Calculated properties

compound  symmetry  theory  Curie temperature from HSE06 energy mapping [K]
V₃O₄F₂  Pmn2₁  HSE06 fit to orders, Monte Carlo  152